First-principles data

A Si atom (in ClH2Si; bonded to 2 H and Cl, and to O of the surface) of reacted SiH2Cl2 (split into ClH2Si (on La and O) and Cl (on La)) on adsorbate-free hexagonal La₂O₃(0001) (coverage 0.83 per nm²) was studied in PBEsol ΔSCF on r2SCAN+rVV10 geometries (remark: not checked against measurements; other products may be lower; a little less sure, as it converged slowly), where its Si 2p3/2 XPS chemical shift vs. Si bonded to 2 H and 2 Cl in SiH₂Cl₂ vapor equals -2.42 eV.
A Si atom (bonded to H and 3 Cl) of intact adsorbed SiHCl3 on bare anatase TiO2(101) (coverage 0.86 per nm²) was studied in PBEsol ΔSCF on r2SCAN+rVV10 geometries (remark: not checked against measurements; at best metastable, as a reacted form is lower), where its Si 2p3/2 core-level shift relative to Si bonded to H and 3 Cl in gas-phase SiHCl₃ equals -0.69 eV.
Within RPBE ΔSCF on r2SCAN+rVV10 geometries, a Si atom (bonded to 2 H and 2 I, and to N of the surface) of intact adsorbed SiH2I2 on distorted, bare (100) slab of cubic TaN (coverage 0.65 per nm²) (remark: not checked against measurements; the thin slab distorts; the surface is metastable, as it has a lower form; the slab is probably too thin, so it may be 0.4 eV off; at best metastable, as a reacted form is lower) is found to have a work-function-corrected Si 2p3/2 BE shift (adsorbate-free surface Φ added) relative to Si coordinated by 2 H and 2 I in gas-phase SiH₂I₂ of -2.94 eV.
Within HSE06 ΔSCF on r2SCAN+rVV10 geometries, a Si atom (in C2H7NSi; bonded to H and N, and to 2 O of the surface) of the adsorbed product of the step O-H* + O-SiH(NMe2)2* → (O)2SiH(NMe2)* + HNMe2 (earlier: SiH(NMe2)3 binds at O-H and loses NMe2 as HNMe2) on hydroxylated α-Al₂O₃(0001) slab carrying 15.3 bridging OH groups per square nanometer of surface (coverage 0.73 per nm²) (remark: not checked against measurements; the product may have lower forms) is found to have a ΔBE(Si 2p3/2) relative to Si bonded to H and 3 N in gas-phase SiH(NMe2)3 of -0.56 eV.